Simulation summary

[DFT (PBEsol)] Hf0.5Zr0.5O2:Sn (polar orthorhombic, Pca2_1) with Sn on 6.25% of cation sites and 1.56% of O sites vacant, the vacancies uncompensated, stress-free, one quasi-random Hf15Zr15Sn2O63 cell (remark: not checked against measurements): Hill-averaged bulk modulus = 194 GPa, G_H = 101 GPa